Simulation summary

According to r2SCAN meta-GGA, Ru3ZnSi2 [P4/mmm] (at 9 GPa) has an atomic volume of 12.3 Å³ per atom.

At the r2SCAN meta-GGA level, Cd<sub>5</sub>HgSe<sub>4</sub>Te<sub>2</sub> [P3m1, #156] shows a bulk modulus B<sub>0</sub> of 47 GPa.

According to rev-vdW-DF2, tin disulfide (SnS<sub>2</sub>) [P2<sub>1</sub>/c, #14] ((100) biaxial strain, ε = -2%) has an E(ε) − E(0) of 2.981 meV/atom and a mean biaxial stress (tension positive) of -0.798 GPa.

According to MACE-MPA-0 (machine-learned potential), barium ruthenate (BaRuO<sub>3</sub>) [P2<sub>1</sub>/m, #11] (in the SrRuO<sub>3</sub> lattice) has a VRH shear modulus G of 49.02 GPa, an isotropic Young's modulus in the Voigt–Reuss–Hill (VRH) scheme of 134.5 GPa, a VRH Poisson's ratio of 0.372, a longitudinal sound velocity v<sub>l</sub> (polycrystalline) of 5.859 km s⁻¹, a transverse acoustic velocity v<sub>T</sub> in polycrystalline form of 2.644 km s⁻¹ and a Debye temperature from elastic constants of 372.2 K.

According to MACE-MPA-0 (machine-learned potential), ZrTa<sub>4</sub>Mo [Amm2, #38] has an E<sub>f</sub> of 0.04 eV/atom.

At the optB88-vdW level, GaCl2 [Cm] (remark: doubtful) shows an electron effective mass m* of 3.68 m0.

According to HSE06 hybrid DFT, MgBi2O4 [C2/m] (at 6 GPa) has an atomic volume of 13.3 Å³ per atom.

According to r2SCAN meta-GGA, W<sub>2</sub>CoAg [Pmm2, #25] (at 6 gigapascals) has a density of states N(E) averaged over approximately E<sub>F</sub> ± 0.2 eV of 0.750 states/eV per atom and a mean carrier speed at the Fermi energy of 3.468 10⁵ m/s.